Calculated properties

At the r2SCAN meta-GGA level, ZnAl₂Te₂Se₂ (C2) shows a temperature derivative of the conduction band minimum energy at room temperature without thermal expansion of -0.20 meV/K, a fixed-lattice zero-point renormalisation of the conduction band edge of -32 meV and a CB edge energy shift ΔEc at room temperature excluding lattice expansion of -75 meV.
According to r2SCAN meta-GGA, hafnium titanate (P-1) has a temperature derivative of the conduction band minimum energy at room temperature without thermal expansion of -0.25 meV/K, a fixed-lattice zero-point renormalisation of the conduction band edge of -344 meV and a CB edge energy shift ΔEc at room temperature excluding lattice expansion of -383 meV.